Calculations on Hf2SiGeO8 in I-4m2 (1 + 1 superlattice) with r²SCAN yield a volume of 11.1 Å³ per atom.
Calculations on KAuAl2O4 in P-3m1 (2 + 2 superlattice) with r²SCAN yield a volume of 11.0 Å³ per atom.
Calculations on Lu2H2ClI3 in P3m1, #156 with MACE-MPA-0+D3(BJ) (machine-learned potential) yield a shear modulus (Hill average) of 19.34 GPa, a Young's modulus (Hill average) of 47.37 GPa, an elastic constant C11 of 111.2 GPa, an elastic constant C12 of 31.51 GPa, an elastic constant C13 of 3.54 GPa and an elastic constant C33 of 27.03 GPa.
With r2SCAN+D3(BJ), we obtain for a sheet of TaNbCSe2 (remark: doubtful) a work function of 5.15 eV.
With GGA-PBEsol, we obtain for Sc6BC in P2/c, #13 ((2,2) superlattice) a volume of 19.8 Å³ per atom.
With GGA-PBEsol, we obtain for NaLiTiCrSe4 in P2 (2 + 2 superlattice) a net magnetic moment of 0.49 μB per atom.
Calculations on NdYGa4Sb2 in P4/mmm, #123 ((1,1) superlattice) with HSE yield a net magnetic moment of 0.38 μB per atom.
With GW (G0W0@r2SCAN), we obtain for ordered Mg0.5Cd0.5S in I-42d, #122 a calculated band gap of 3.73 eV.
Calculations on CdZn5Se3S3 in R3, #146 ((2,2) superlattice) with GGA-PBEsol yield a mean electron effective mass of 0.12 electron masses.
Calculations on MgLuAu2Zn2 in P-3m1, #164 with r²SCAN yield a density of 10.92 g/cm³, a mean distance to the nearest neighbour of 2.717 Å, a lattice constant a of 4.455 Å, a lattice constant c of 6.403 Å and a mean distance from Lu to its 14 nearest neighbours of 3.119 Å.
Calculations on MgAl2Se2S2 in P-4, #81 ((2,2) superlattice) with HSE06+BSE yield a refractive index at 589 nm with excitons of 2.432.
Calculations on CaGeN in P4/nmm with GGA-PBEsol yield an elastic constant C33 of 282.7 GPa, an elastic constant C44 of 52.99 GPa, a Poisson's ratio (Hill average) of 0.242, a longitudinal speed of sound in a polycrystal of 6.023 km/s, a transverse speed of sound in a polycrystal of 3.512 km/s and an elastic Debye temperature of 464.6 K.
With LDA, we obtain for TlSnBi in P3m1, #156 a formation energy of 0.04 eV per atom.
Calculations on SrSbO2Cl in P21/m, #11 with GGA-PBEsol yield a volume of 20.9 Å³ per atom.
Calculations on ordered TaMo1.5W1.5 in Pmmm, #47 ((1,1) superlattice) with r²SCAN yield a volume of 16.2 Å³ per atom.
Calculations on Mg2GeSiN4 in I-4, #82 with PET-OMat-S (machine-learned potential) yield an elastic constant C44 of 143.6 GPa, a highest zone-centre vibration of the computed cell of 788.3 cm⁻¹, a Poisson's ratio (Hill average) of 0.262, a longitudinal speed of sound in a polycrystal of 8.546 km/s, a transverse speed of sound in a polycrystal of 4.855 km/s and an elastic Debye temperature of 713.4 K.
Calculations on an atomically thin sheet of ordered AgBr0.5I0.5 (bilayer, parallel stacking, I above a hollow site) with r2SCAN+D3(BJ) yield a binding energy of the two layers of 0.236 J/m².
Calculations on ordered ZnSe0.5S0.5 in P-4m2, #115 ((2,2) superlattice) with r²SCAN yield a calculated band gap of 2.18 eV.
Calculations on Zr3In in Pm-3n, #223 with r²SCAN yield a density of states within about 0.4 eV of the Fermi level of 1.077 states/eV per atom.
With MS-PBEl, we obtain for ZrCu2Ag3 in Imm2, #44 a density of states within about 0.4 eV of the Fermi level of 0.481 states/eV per atom.
Calculations on ZrNbMo2SiGe in Pm, #6 ((1,1) superlattice) with r²SCAN yield a formation energy of -0.56 eV per atom.
With PET-OMAD-S (machine-learned potential), we obtain for MgYCuAsP in P3m1 (1 + 1 superlattice) a formation energy of -0.88 eV per atom.
Calculations on Zr4RhAg in Cmmm with LDA yield a density of states within about 0.4 eV of the Fermi level of 0.678 states/eV per atom.
With r²SCAN, we obtain for Ca2LaScCu2Se6 in P-1, #2 ((2,2) superlattice) (remark: doubtful) a mean electron effective mass of 0.62 electron masses.